Relaxed structures from a DFT study of Mn substituting for Co at the Σ5 (310)[001] symmetric tilt grain boundary in fluorite CoSi2

They can include metastable forms and reference structures, such as a clean host or a free molecule. Learned potentials proposed many of the starting structures, and made any amorphous part.

A slab (57 Co, 1 Mn and 116 Si atoms, net moment 0.8 μB), relaxed in r2SCAN with the first 30 atoms held:
174
Lattice="10.6311 0 0 0 8.4046 0 0 0 37.41" pbc="T T F"
Co 8.067 4.074 16.045
Si 1.344 8.139 16.164
Si 9.346 8.125 16.172
Si 1.404 2.187 16.713
Si 9.239 2.201 16.705
Co 5.44 6.574 16.734
Si 6.723 2.365 16.77
Si 3.931 2.54 16.78
Co 0.066 6.302 16.896
Co 10.599 3.744 17.556
Si 6.369 4.648 17.812
Co 4.032 4.795 17.834
Si 8.862 5.316 17.937
Co 2.718 0.79 18.036
Si 1.79 5.16 17.973
Si 3.649 7.077 18.015
Si 7.239 7.159 17.986
Co 8.003 0.861 18.071
Si 0.05 6.97 18.975
Si 9.291 2.719 19.149
Si 6.713 2.516 19.182
Si 1.285 2.681 19.154
Si 3.923 2.696 19.159
Co 5.461 6.512 19.225
Co 7.825 4.416 19.842
Si 6.624 0.042 19.986
Si 4.031 0.055 19.976
Si 9.226 0.244 19.969
Si 1.411 0.268 19.961
Co 2.617 4.339 19.97
Si 10.623 1.451 6.503
Co 5.287 1.533 6.809
Si 9.371 5.75 6.824
Si 1.227 5.724 6.863
Si 3.936 5.681 6.882
Co 2.613 4.083 7.545
Co 7.977 4.1 7.561
Si 1.392 8.198 7.587
Si 9.22 8.179 7.566
Si 3.965 8.306 7.597
Si 6.634 8.349 7.654
Co 5.323 6.604 8.299
Si 1.301 2.383 8.418
Si 3.968 2.435 8.4
Si 6.642 2.421 8.401
Si 9.284 2.43 8.398
Co -0.001 6.637 8.54
Si 3.979 4.898 9.248
Si 6.645 4.932 9.205
Si 9.268 4.924 9.246
Co 2.662 0.712 9.265
Co 7.988 0.727 9.275
Si 1.341 4.91 9.271
Co 5.308 3.253 10.104
Co 10.616 3.251 10.077
Si 4.024 7.426 10.056
Si 6.633 7.428 10.065
Si 1.349 7.46 10.143
Si 9.289 7.468 10.154
Si 1.318 1.562 10.93
Si 3.994 1.557 10.922
Si 6.642 1.575 10.928
Si 9.314 1.562 10.945
Co 2.695 5.77 10.935
Co 7.941 5.765 10.936
Si 1.345 4.071 11.759
Si 3.99 4.078 11.795
Si 6.628 4.087 11.775
Si 9.277 4.071 11.752
Co 0.016 8.284 11.82
Co 5.321 8.269 11.762
Co 2.665 2.381 12.606
Co 7.961 2.402 12.62
Si 1.354 6.593 12.634
Si 9.294 6.6 12.62
Si 3.992 6.599 12.668
Si 6.652 6.604 12.656
Si 9.287 0.722 13.434
Co 10.615 4.896 13.412
Si 1.37 0.693 13.461
Si 4.014 0.725 13.472
Si 6.625 0.729 13.463
Co 5.31 4.905 13.507
Si 1.278 3.176 14.248
Si 9.322 3.198 14.279
Si 3.928 3.255 14.291
Si 6.683 3.259 14.304
Co 8.012 7.484 14.347
Co 2.678 7.458 14.373
Si 6.72 5.722 15.085
Si 9.321 5.747 15.105
Si 1.323 5.762 15.054
Co 10.624 1.397 15.156
Co 5.31 1.635 15.223
Si 3.959 5.67 15.24
Si 6.65 8.329 15.945
Co 2.46 4.046 15.96
Si 4.025 8.332 15.983
Co 5.303 1.789 20.722
Co 10.598 1.864 20.807
Si 1.345 6.007 20.827
Si 9.255 6.008 20.796
Si 3.966 5.98 20.882
Si 6.664 6.011 21.017
Si 9.236 3.548 21.621
Si 1.323 3.525 21.662
Si 3.975 3.486 21.665
Si 6.599 3.499 21.659
Co 2.644 7.726 21.652
Co 7.994 7.729 21.676
Si 1.305 1.007 22.5
Si 3.981 1.002 22.495
Si 6.624 0.991 22.486
Si 9.289 1.02 22.5
Co 10.599 5.207 22.469
Co 5.283 5.157 22.58
Co 2.651 2.684 23.343
Co 7.942 2.682 23.309
Si 1.31 6.879 23.343
Si 3.956 6.868 23.356
Si 6.635 6.875 23.375
Si 9.28 6.874 23.367
Co 5.312 0.156 24.163
Co 10.589 0.162 24.164
Si 3.968 4.334 24.238
Si 6.633 4.333 24.236
Si 1.303 4.369 24.167
Si 9.275 4.354 24.169
Si 1.306 1.837 24.996
Si 3.976 1.834 25.027
Si 6.641 1.819 25.02
Si 9.243 1.824 25.025
Co 7.952 6.036 25.053
Co 2.634 6.065 25.11
Si 4.016 7.749 25.823
Si 1.263 7.76 25.802
Co 5.346 3.469 25.947
Co 10.594 3.491 25.85
Si 6.615 7.71 25.895
Si 9.247 7.754 25.876
Co 2.622 0.95 26.684
Si 1.232 5.159 26.654
Si 4.038 5.163 26.657
Si 6.685 5.165 26.745
Si 9.285 5.205 26.702
Co 7.907 1.011 26.767
Si 3.962 2.621 27.525
Si 1.312 2.669 27.517
Si 9.303 2.66 27.533
Co 10.624 6.945 27.507
Co 5.253 6.844 27.564
Si 6.591 2.692 27.762
Mn 2.573 6.939 27.828
Co 2.674 4.369 28.247
Si 6.587 0.118 28.404
Si 3.965 0.195 28.388
Si 1.185 0.3 28.393
Si 9.223 0.201 28.502
Co 8.095 4.357 28.455
Si 9.307 6.16 29.105
Si 1.119 5.761 29.18
Si 6.492 5.871 29.212
Co 10.595 1.95 29.301
Co 5.077 1.704 29.429
Si 4.001 5.985 29.36
Si 4.119 3.661 29.899
Si 1.627 3.325 30.023
Co 6.498 3.49 30.131
Co 7.808 7.541 30.08
Si 8.68 2.829 30.166
Co 10.26 4.415 30.279
Si 6.912 1.158 30.664
Si 3.249 1.477 30.792
Si 8.028 5.18 30.931

A slab (57 Co, 1 Mn and 116 Si atoms, net moment 0.8 μB), relaxed in r2SCAN with the first 30 atoms held:
174
Lattice="10.6311 0 0 0 8.4046 0 0 0 37.41" pbc="T T F"
Co 8.067 4.074 16.045
Si 1.344 8.139 16.164
Si 9.346 8.125 16.172
Si 1.404 2.187 16.713
Si 9.239 2.201 16.705
Co 5.44 6.574 16.734
Si 6.723 2.365 16.77
Si 3.931 2.54 16.78
Co 0.066 6.302 16.896
Co 10.599 3.744 17.556
Si 6.369 4.648 17.812
Co 4.032 4.795 17.834
Si 8.862 5.316 17.937
Co 2.718 0.79 18.036
Si 1.79 5.16 17.973
Si 3.649 7.077 18.015
Si 7.239 7.159 17.986
Co 8.003 0.861 18.071
Si 0.05 6.97 18.975
Si 9.291 2.719 19.149
Si 6.713 2.516 19.182
Si 1.285 2.681 19.154
Si 3.923 2.696 19.159
Co 5.461 6.512 19.225
Co 7.825 4.416 19.842
Si 6.624 0.042 19.986
Si 4.031 0.055 19.976
Si 9.226 0.244 19.969
Si 1.411 0.268 19.961
Co 2.617 4.339 19.97
Si 10.623 1.451 6.503
Co 5.286 1.534 6.808
Si 9.371 5.751 6.824
Si 1.227 5.725 6.863
Si 3.937 5.679 6.882
Co 2.613 4.084 7.545
Co 7.977 4.1 7.561
Si 1.392 8.197 7.587
Si 9.22 8.179 7.566
Si 3.965 8.306 7.597
Si 6.633 8.349 7.655
Co 5.323 6.604 8.298
Si 1.301 2.383 8.418
Si 3.968 2.435 8.4
Si 6.642 2.422 8.401
Si 9.284 2.43 8.397
Co 0 6.637 8.541
Si 3.978 4.899 9.248
Si 6.645 4.932 9.205
Si 9.268 4.924 9.246
Co 2.662 0.712 9.265
Co 7.988 0.727 9.274
Si 1.341 4.91 9.27
Co 5.308 3.254 10.104
Co 10.616 3.251 10.077
Si 4.024 7.426 10.056
Si 6.633 7.428 10.064
Si 1.349 7.46 10.143
Si 9.289 7.468 10.154
Si 1.318 1.562 10.93
Si 3.994 1.557 10.922
Si 6.642 1.575 10.928
Si 9.313 1.562 10.945
Co 2.695 5.77 10.935
Co 7.941 5.765 10.936
Si 1.345 4.071 11.759
Si 3.99 4.078 11.795
Si 6.628 4.087 11.775
Si 9.277 4.071 11.752
Co 0.015 8.284 11.821
Co 5.321 8.269 11.762
Co 2.665 2.381 12.606
Co 7.961 2.402 12.62
Si 1.354 6.593 12.634
Si 9.294 6.6 12.62
Si 3.992 6.599 12.668
Si 6.652 6.604 12.656
Si 9.287 0.722 13.433
Co 10.615 4.896 13.412
Si 1.37 0.693 13.461
Si 4.014 0.725 13.472
Si 6.625 0.729 13.463
Co 5.31 4.906 13.506
Si 1.278 3.176 14.248
Si 9.322 3.198 14.279
Si 3.928 3.255 14.291
Si 6.682 3.259 14.304
Co 8.011 7.484 14.347
Co 2.678 7.458 14.372
Si 6.72 5.722 15.085
Si 9.32 5.747 15.105
Si 1.323 5.762 15.054
Co 10.624 1.396 15.156
Co 5.31 1.634 15.222
Si 3.959 5.67 15.24
Si 6.65 8.329 15.946
Co 2.46 4.046 15.96
Si 4.025 8.332 15.982
Co 5.304 1.787 20.724
Co 10.595 1.866 20.808
Si 1.343 6.004 20.832
Si 9.252 6.01 20.799
Si 3.961 5.981 20.881
Si 6.673 6.018 21.014
Si 9.229 3.545 21.624
Co 2.646 7.729 21.642
Si 1.322 3.529 21.665
Si 3.979 3.489 21.665
Si 6.601 3.497 21.658
Co 7.99 7.737 21.682
Si 1.31 1.006 22.492
Si 3.984 0.999 22.502
Si 6.616 0.994 22.507
Si 9.293 1.022 22.509
Co 10.588 5.202 22.47
Co 5.291 5.161 22.566
Co 2.653 2.676 23.331
Co 7.936 2.689 23.321
Si 1.319 6.871 23.336
Si 3.965 6.875 23.351
Si 6.625 6.885 23.382
Si 9.28 6.878 23.369
Co 5.297 0.159 24.195
Co 10.618 0.16 24.162
Si 3.964 4.333 24.225
Si 6.621 4.34 24.235
Si 1.302 4.361 24.172
Si 9.277 4.356 24.176
Si 1.31 1.844 24.994
Si 9.267 1.84 25.01
Si 3.987 1.858 25.031
Si 6.615 1.856 25.041
Co 2.652 6.026 25.046
Co 7.935 6.03 25.053
Si 1.365 7.763 25.805
Si 9.236 7.761 25.816
Co 5.3 3.547 25.948
Co 10.609 3.505 25.876
Si 3.979 7.718 25.885
Si 6.593 7.708 25.91
Co 2.655 1.029 26.692
Co 7.921 1.005 26.718
Si 1.303 5.203 26.697
Si 9.289 5.199 26.682
Si 3.907 5.186 26.776
Si 6.671 5.192 26.78
Co -0.001 6.973 27.397
Si 1.28 2.647 27.548
Si 9.298 2.648 27.546
Si 3.965 2.692 27.576
Si 6.642 2.717 27.643
Co 5.254 6.849 27.653
Si 1.288 0.198 28.346
Si 6.638 0.145 28.417
Si 3.937 0.191 28.391
Si 9.261 0.182 28.404
Co 2.497 4.338 28.521
Co 8.097 4.359 28.491
Si 9.403 6.151 29.012
Si 1.242 6.127 29.138
Si 6.619 6.009 29.226
Co 5.291 1.817 29.319
Co 10.601 1.833 29.292
Si 3.828 6.118 29.252
Si 4.056 3.589 29.988
Co 10.578 4.324 30.027
Si 8.788 2.877 30.149
Co 7.989 7.583 30.082
Co 2.533 7.776 30.053
Si 1.744 2.885 30.168
Mn 6.502 3.683 30.393
Si 6.988 1.126 30.682
Si 3.631 1.185 30.706
Si 8.359 5.28 30.937

A slab (57 Co, 1 Mn and 116 Si atoms, net moment 3.7 μB), relaxed in r2SCAN with the first 30 atoms held:
174
Lattice="10.6311 0 0 0 8.4046 0 0 0 37.41" pbc="T T F"
Co 8.067 4.074 16.045
Si 1.344 8.139 16.164
Si 9.346 8.125 16.172
Si 1.404 2.187 16.713
Si 9.239 2.201 16.705
Co 5.44 6.574 16.734
Si 6.723 2.365 16.77
Si 3.931 2.54 16.78
Co 0.066 6.302 16.896
Co 10.599 3.744 17.556
Si 6.369 4.648 17.812
Co 4.032 4.795 17.834
Si 8.862 5.316 17.937
Co 2.718 0.79 18.036
Si 1.79 5.16 17.973
Si 3.649 7.077 18.015
Si 7.239 7.159 17.986
Co 8.003 0.861 18.071
Si 0.05 6.97 18.975
Si 9.291 2.719 19.149
Si 6.713 2.516 19.182
Si 1.285 2.681 19.154
Si 3.923 2.696 19.159
Co 5.461 6.512 19.225
Co 7.825 4.416 19.842
Si 6.624 0.042 19.986
Si 4.031 0.055 19.976
Si 9.226 0.244 19.969
Si 1.411 0.268 19.961
Co 2.617 4.339 19.97
Si 10.623 1.451 6.503
Co 5.286 1.533 6.808
Si 9.37 5.75 6.824
Si 1.226 5.724 6.862
Si 3.936 5.68 6.882
Co 2.613 4.083 7.545
Co 7.977 4.1 7.561
Si 1.392 8.197 7.587
Si 9.22 8.179 7.566
Si 3.965 8.306 7.597
Si 6.633 8.349 7.654
Co 5.323 6.604 8.299
Si 1.3 2.383 8.418
Si 3.968 2.435 8.399
Si 6.642 2.421 8.401
Si 9.283 2.43 8.397
Co -0.001 6.637 8.54
Si 3.978 4.898 9.248
Si 6.645 4.932 9.205
Si 9.268 4.924 9.246
Co 2.662 0.712 9.265
Co 7.988 0.727 9.275
Si 1.341 4.91 9.27
Co 5.307 3.253 10.104
Co 10.616 3.251 10.077
Si 4.024 7.426 10.056
Si 6.632 7.428 10.064
Si 1.349 7.46 10.143
Si 9.289 7.467 10.153
Si 1.318 1.562 10.93
Si 3.993 1.557 10.922
Si 6.641 1.575 10.928
Si 9.313 1.562 10.945
Co 2.695 5.77 10.935
Co 7.941 5.765 10.936
Si 1.345 4.071 11.759
Si 3.99 4.078 11.795
Si 6.628 4.087 11.775
Si 9.277 4.071 11.752
Co 0.015 8.284 11.82
Co 5.32 8.269 11.762
Co 2.665 2.381 12.606
Co 7.961 2.402 12.62
Si 1.354 6.593 12.634
Si 9.294 6.599 12.62
Si 3.992 6.599 12.668
Si 6.652 6.604 12.656
Si 9.287 0.722 13.434
Co 10.615 4.896 13.412
Si 1.37 0.692 13.461
Si 4.013 0.725 13.472
Si 6.625 0.729 13.463
Co 5.309 4.905 13.506
Si 1.278 3.176 14.248
Si 9.322 3.198 14.279
Si 3.928 3.255 14.291
Si 6.682 3.259 14.304
Co 8.011 7.484 14.347
Co 2.678 7.458 14.372
Si 6.72 5.722 15.085
Si 9.32 5.747 15.105
Si 1.323 5.762 15.054
Co 10.624 1.396 15.156
Co 5.31 1.634 15.222
Si 3.959 5.67 15.24
Si 6.65 8.329 15.946
Co 2.46 4.046 15.96
Si 4.025 8.332 15.982
Co 5.304 1.787 20.725
Co 10.595 1.866 20.806
Si 1.342 6.003 20.832
Si 9.253 6.009 20.799
Si 3.959 5.982 20.88
Si 6.673 6.019 21.014
Si 9.229 3.546 21.624
Co 2.646 7.726 21.646
Si 1.32 3.531 21.662
Si 3.979 3.49 21.663
Si 6.6 3.498 21.659
Co 7.99 7.736 21.682
Si 1.311 1.005 22.487
Si 3.984 0.998 22.503
Si 6.614 0.993 22.511
Si 9.291 1.024 22.506
Co 10.589 5.201 22.472
Co 5.288 5.166 22.565
Co 2.648 2.68 23.325
Co 7.939 2.69 23.323
Si 1.322 6.866 23.342
Si 3.957 6.872 23.361
Si 6.623 6.887 23.38
Si 9.28 6.876 23.366
Co 5.292 0.156 24.202
Co 10.62 0.16 24.153
Si 3.954 4.34 24.216
Si 6.622 4.342 24.227
Si 1.3 4.362 24.178
Si 9.285 4.353 24.185
Si 1.308 1.846 24.984
Si 9.279 1.845 25.007
Si 3.984 1.862 25.022
Si 6.615 1.856 25.035
Co 7.933 6.028 25.048
Co 2.644 6.02 25.074
Si 1.361 7.773 25.801
Si 9.24 7.754 25.805
Co 10.627 3.504 25.894
Co 5.29 3.558 25.927
Si 3.972 7.726 25.895
Si 6.587 7.697 25.912
Co 2.644 1.05 26.686
Co 7.936 0.996 26.696
Si 9.289 5.192 26.68
Si 1.317 5.185 26.752
Si 3.898 5.178 26.797
Si 6.671 5.195 26.775
Co 10.624 6.954 27.38
Si 9.306 2.631 27.555
Si 1.278 2.667 27.588
Si 3.965 2.703 27.567
Si 6.672 2.726 27.575
Co 5.241 6.832 27.667
Si 1.248 0.212 28.297
Si 6.656 0.103 28.388
Si 3.961 0.231 28.373
Si 9.236 0.155 28.399
Co 8.119 4.357 28.463
Co 2.518 4.325 28.653
Si 9.396 6.153 29.023
Co 5.375 1.809 29.222
Si 1.259 6.204 29.162
Si 3.771 6.194 29.246
Co 10.565 1.798 29.322
Si 6.535 5.895 29.261
Si 4.221 3.593 29.95
Co 2.527 7.925 29.991
Co 7.933 7.526 30.073
Si 1.883 2.625 30.173
Si 8.728 2.872 30.166
Co 6.542 3.682 30.224
Mn 0.083 4.295 30.16
Si 6.978 1.122 30.652
Si 3.824 1.169 30.741
Si 8.268 5.213 30.906

A slab (57 Co, 1 Mn and 116 Si atoms, net moment 0.4 μB), relaxed in r2SCAN with the first 30 atoms held:
174
Lattice="10.6311 0 0 0 8.4046 0 0 0 37.41" pbc="T T F"
Co 8.067 4.074 16.045
Si 1.344 8.139 16.164
Si 9.346 8.125 16.172
Si 1.404 2.187 16.713
Si 9.239 2.201 16.705
Co 5.44 6.574 16.734
Si 6.723 2.365 16.77
Si 3.931 2.54 16.78
Co 0.066 6.302 16.896
Co 10.599 3.744 17.556
Si 6.369 4.648 17.812
Co 4.032 4.795 17.834
Si 8.862 5.316 17.937
Co 2.718 0.79 18.036
Si 1.79 5.16 17.973
Si 3.649 7.077 18.015
Si 7.239 7.159 17.986
Co 8.003 0.861 18.071
Si 0.05 6.97 18.975
Si 9.291 2.719 19.149
Si 6.713 2.516 19.182
Si 1.285 2.681 19.154
Si 3.923 2.696 19.159
Co 5.461 6.512 19.225
Co 7.825 4.416 19.842
Si 6.624 0.042 19.986
Si 4.031 0.055 19.976
Si 9.226 0.244 19.969
Si 1.411 0.268 19.961
Co 2.617 4.339 19.97
Si 8.582 7.603 6.641
Si 9.432 5.409 6.735
Si 1.21 5.684 6.819
Co 5.307 1.804 6.955
Si 10.186 0.748 7.067
Si 5.327 4.2 7.297
Si 1.549 8.019 7.466
Si 6.496 8.258 7.526
Co 7.793 4.108 7.643
Si 4.032 8.332 7.562
Co 2.766 4.191 7.654
Co 5.263 6.451 8.3
Si 9.317 2.575 8.384
Co 10.338 6.865 8.386
Si 6.795 2.247 8.497
Si 3.896 2.366 8.512
Si 1.422 2.544 8.481
Mn 8.335 0.489 8.903
Co 2.6 0.686 9.227
Si 1.278 5.052 9.242
Si 9.233 4.999 9.268
Si 3.947 4.917 9.396
Si 6.671 4.957 9.388
Co 0 3.332 10.046
Si 4.004 7.425 10.039
Si 6.641 7.422 9.979
Co 5.364 3.201 10.053
Si 1.281 7.461 10.096
Si 9.32 7.389 10.303
Si 3.979 1.533 10.924
Si 6.746 1.483 10.856
Si 1.312 1.585 10.926
Si 9.34 1.573 10.889
Co 2.631 5.803 10.95
Co 7.948 5.784 11.018
Co 5.357 8.274 11.698
Si 1.336 4.085 11.776
Si 3.99 4.084 11.782
Si 6.628 4.071 11.803
Si 9.294 4.073 11.774
Co 0.03 8.309 11.834
Co 2.676 2.387 12.589
Co 7.97 2.376 12.572
Si 3.993 6.614 12.65
Si 1.346 6.612 12.665
Si 6.637 6.612 12.685
Si 9.31 6.606 12.684
Si 4.034 0.719 13.448
Si 9.288 0.719 13.446
Co 10.619 4.894 13.44
Si 1.386 0.709 13.476
Si 6.628 0.724 13.456
Co 5.301 4.897 13.495
Si 1.288 3.172 14.249
Si 6.69 3.246 14.289
Si 9.317 3.187 14.269
Si 3.924 3.254 14.295
Co 2.695 7.468 14.373
Co 8.002 7.487 14.364
Si 6.711 5.715 15.087
Si 9.312 5.745 15.129
Si 1.34 5.77 15.065
Co 10.624 1.401 15.159
Co 5.313 1.635 15.211
Si 3.962 5.671 15.236
Co 2.465 4.045 15.96
Si 4.03 8.337 15.986
Si 6.644 8.335 15.954
Co 5.304 1.787 20.725
Co 10.595 1.866 20.807
Si 1.343 6.004 20.832
Si 9.252 6.011 20.799
Si 3.96 5.982 20.881
Si 6.672 6.018 21.014
Si 9.229 3.545 21.624
Co 2.646 7.728 21.644
Si 1.321 3.53 21.664
Si 3.978 3.489 21.665
Si 6.601 3.497 21.659
Co 7.99 7.737 21.682
Si 1.309 1.005 22.491
Si 3.985 0.997 22.503
Si 6.614 0.993 22.511
Si 9.291 1.024 22.508
Co 10.588 5.203 22.469
Co 5.29 5.163 22.566
Co 2.651 2.676 23.328
Co 7.937 2.69 23.322
Si 1.319 6.87 23.339
Si 3.961 6.873 23.354
Si 6.623 6.886 23.379
Si 9.281 6.878 23.367
Co 5.294 0.154 24.202
Co 10.617 0.159 24.159
Si 3.959 4.335 24.221
Si 6.621 4.341 24.231
Si 1.303 4.363 24.171
Si 9.282 4.356 24.18
Si 1.31 1.843 24.99
Si 9.273 1.843 25.01
Si 3.982 1.857 25.027
Si 6.615 1.854 25.036
Co 7.934 6.031 25.048
Co 2.648 6.024 25.055
Si 1.358 7.763 25.808
Si 9.239 7.757 25.817
Co 5.295 3.548 25.937
Co 10.622 3.508 25.879
Si 3.974 7.72 25.892
Si 6.587 7.698 25.916
Co 2.644 1.032 26.689
Co 7.926 0.999 26.708
Si 1.308 5.204 26.723
Si 9.295 5.204 26.677
Si 3.903 5.183 26.777
Si 6.67 5.194 26.771
Co 10.626 6.971 27.404
Si 9.303 2.638 27.535
Si 1.286 2.66 27.563
Si 3.956 2.695 27.564
Si 6.651 2.716 27.611
Co 5.243 6.834 27.668
Si 1.266 0.21 28.344
Si 6.637 0.119 28.397
Si 3.933 0.202 28.386
Si 9.239 0.172 28.419
Co 8.12 4.362 28.449
Co 2.524 4.349 28.566
Si 9.394 6.151 29.03
Si 1.229 6.142 29.167
Co 5.306 1.802 29.27
Co 10.579 1.845 29.3
Si 6.544 5.895 29.252
Si 3.79 6.162 29.255
Si 4.2 3.628 29.944
Co 2.516 7.828 30.049
Si 8.759 2.903 30.141
Co 10.582 4.326 30.05
Co 7.923 7.54 30.076
Si 1.772 2.87 30.151
Co 6.561 3.641 30.224
Si 6.992 1.158 30.644
Si 3.638 1.241 30.692
Si 8.256 5.232 30.916

A slab (58 Co and 116 Si atoms, net moment 0.9 μB), relaxed in r2SCAN with the first 30 atoms held:
174
Lattice="10.6311 0 0 0 8.4046 0 0 0 37.41" pbc="T T F"
Co 8.067 4.074 16.045
Si 1.344 8.139 16.164
Si 9.346 8.125 16.172
Si 1.404 2.187 16.713
Si 9.239 2.201 16.705
Co 5.44 6.574 16.734
Si 6.723 2.365 16.77
Si 3.931 2.54 16.78
Co 0.066 6.302 16.896
Co 10.599 3.744 17.556
Si 6.369 4.648 17.812
Co 4.032 4.795 17.834
Si 8.862 5.316 17.937
Co 2.718 0.79 18.036
Si 1.79 5.16 17.973
Si 3.649 7.077 18.015
Si 7.239 7.159 17.986
Co 8.003 0.861 18.071
Si 0.05 6.97 18.975
Si 9.291 2.719 19.149
Si 6.713 2.516 19.182
Si 1.285 2.681 19.154
Si 3.923 2.696 19.159
Co 5.461 6.512 19.225
Co 7.825 4.416 19.842
Si 6.624 0.042 19.986
Si 4.031 0.055 19.976
Si 9.226 0.244 19.969
Si 1.411 0.268 19.961
Co 2.617 4.339 19.97
Si 9.425 5.401 6.742
Si 1.24 5.659 6.82
Si 8.6 7.599 6.847
Co 5.285 1.798 6.942
Si 10.193 0.805 7.032
Si 5.318 4.21 7.277
Si 1.543 8.056 7.465
Co 7.76 4.099 7.635
Co 2.798 4.172 7.639
Si 4.021 8.328 7.574
Si 6.503 8.306 7.574
Co 5.271 6.458 8.304
Si 9.263 2.51 8.401
Co 10.468 6.755 8.409
Si 6.752 2.265 8.496
Si 3.926 2.365 8.531
Si 1.451 2.542 8.506
Co 8.147 0.579 9.114
Co 2.629 0.698 9.255
Si 1.297 5.032 9.252
Si 9.241 4.978 9.251
Si 3.953 4.919 9.398
Si 6.67 4.958 9.384
Co 10.626 3.308 10.034
Si 4.008 7.422 10.049
Si 6.638 7.414 10.009
Co 5.364 3.211 10.076
Si 1.296 7.457 10.1
Si 9.315 7.412 10.228
Si 3.991 1.535 10.944
Si 6.726 1.492 10.883
Si 1.311 1.579 10.93
Si 9.334 1.566 10.892
Co 2.644 5.797 10.96
Co 7.959 5.78 11
Co 5.35 8.268 11.721
Si 1.33 4.081 11.766
Si 3.993 4.083 11.791
Si 6.64 4.077 11.809
Si 9.297 4.069 11.762
Co 0.024 8.306 11.819
Co 2.671 2.389 12.595
Co 7.974 2.379 12.584
Si 1.342 6.613 12.657
Si 3.993 6.61 12.663
Si 6.647 6.608 12.678
Si 9.312 6.609 12.655
Si 9.292 0.718 13.437
Co 10.617 4.895 13.434
Si 1.379 0.704 13.469
Si 4.027 0.719 13.457
Si 6.631 0.724 13.459
Co 5.306 4.897 13.502
Si 1.283 3.173 14.25
Si 6.693 3.246 14.293
Si 9.32 3.19 14.27
Si 3.924 3.255 14.297
Co 2.688 7.467 14.377
Co 8.01 7.486 14.357
Si 6.717 5.719 15.087
Si 9.315 5.745 15.122
Si 1.335 5.768 15.061
Co 10.624 1.398 15.158
Co 5.312 1.634 15.212
Si 3.959 5.673 15.237
Si 6.647 8.331 15.95
Co 2.463 4.045 15.961
Si 4.028 8.336 15.986
Co 5.304 1.787 20.725
Co 10.595 1.866 20.807
Si 1.343 6.004 20.832
Si 9.252 6.011 20.799
Si 3.96 5.982 20.881
Si 6.672 6.018 21.014
Si 9.229 3.545 21.624
Co 2.646 7.728 21.644
Si 1.321 3.53 21.664
Si 3.978 3.489 21.665
Si 6.601 3.497 21.659
Co 7.99 7.737 21.681
Si 1.309 1.005 22.491
Si 3.985 0.997 22.503
Si 6.614 0.993 22.511
Si 9.291 1.024 22.508
Co 10.588 5.203 22.469
Co 5.29 5.163 22.565
Co 2.651 2.676 23.328
Co 7.937 2.69 23.322
Si 1.319 6.87 23.339
Si 3.961 6.874 23.354
Si 6.623 6.886 23.379
Si 9.281 6.878 23.367
Co 5.294 0.154 24.202
Co 10.617 0.16 24.159
Si 3.959 4.335 24.221
Si 6.622 4.341 24.232
Si 1.303 4.363 24.171
Si 9.282 4.356 24.18
Si 1.31 1.843 24.99
Si 9.273 1.843 25.01
Si 3.982 1.857 25.027
Si 6.615 1.854 25.036
Co 7.934 6.031 25.048
Co 2.648 6.024 25.054
Si 1.357 7.763 25.808
Si 9.239 7.757 25.817
Co 5.295 3.547 25.937
Co 10.623 3.508 25.879
Si 3.974 7.72 25.892
Si 6.587 7.698 25.916
Co 2.644 1.032 26.689
Co 7.926 0.999 26.708
Si 1.308 5.205 26.722
Si 9.295 5.205 26.677
Si 3.903 5.182 26.776
Si 6.671 5.193 26.771
Co 10.626 6.972 27.405
Si 9.303 2.638 27.535
Si 1.286 2.66 27.563
Si 3.956 2.694 27.564
Si 6.65 2.716 27.612
Co 5.243 6.834 27.667
Si 1.266 0.211 28.346
Si 6.637 0.119 28.397
Si 3.932 0.201 28.386
Si 9.239 0.172 28.42
Co 8.121 4.363 28.448
Co 2.524 4.35 28.564
Si 9.394 6.151 29.03
Si 1.229 6.142 29.167
Co 5.305 1.801 29.271
Co 10.579 1.846 29.3
Si 6.543 5.894 29.251
Si 3.791 6.161 29.254
Si 4.199 3.628 29.944
Co 10.581 4.327 30.05
Co 2.517 7.827 30.05
Si 8.759 2.902 30.141
Co 7.922 7.539 30.076
Si 1.772 2.872 30.151
Co 6.561 3.639 30.224
Si 6.991 1.157 30.643
Si 3.636 1.241 30.692
Si 8.254 5.232 30.915
